Computed values

HISS predicts that MoRh2O6(001) (P4_2/mnm, no. 136) (13.5 Å thick film) (remark: doubtful) has a calculated band gap of 1.0 eV.

HSE06+D3(BJ) gives LuYbO2Cl2 (P2/m, no. 10) (remark: 4f levels left out) a calculated band gap of 6.0 eV.

HISS gives the (10-10) surface of MgCN2 (R-3m) (4.7 Å film) a calculated band gap of 1.4 eV.

HSE12s predicts that AuCaAs(11-20) (P-6m2, no. 187) (10.8 Å thick film) has a calculated band gap of 0.0 eV.

HSE06 hybrid DFT predicts that Pd3Pt2Y(0001) (R-3m, no. 166) (7.0 Å thick film) has a calculated band gap of 0.0 eV.

HSEsol predicts that a slab model of the (010) surface of PbInBa2P (≈10-Å-thick layer with the outermost In substituted by Ga, indices in the ordered crystal's lattice basis) has a calculated band gap of 0.2 eV.

HISS predicts that RhCo3Te4Br4 (R3m, no. 160) has a calculated band gap of 1.7 eV.

HSE12s predicts that the (001) surface of Hf2RuAu6 (C2/m) (12.4 Å film) has a calculated band gap of 0.0 eV.

HSEsol predicts that MoV2O6(001) (P4_2/mnm, no. 136) (8.2 Å thick film) has a calculated band gap of 0.0 eV.

HSE03 gives orthorhombic calcium zirconium oxide (Pnma, no. 62) a calculated band gap of 5.4 eV.

mTASK gives RuV2Ti(110) (F-43m, no. 216) (4.2 Å thick film) a calculated band gap of 0.0 eV.

DFT (PBEsol) gives ZrHf2C3(110) (I4/mmm, no. 139) (9.3 Å thick film) a calculated band gap of 0.0 eV.